DFT results

Si5Sn in P3m1 / optPBE-vdW / Θ<sub>D</sub> (elastic) 464.1 K
LiZn<sub>2</sub>GaSe<sub>4</sub> in No. 121 / PBEsol / Θ<sub>D</sub> (elastic) 256.6 K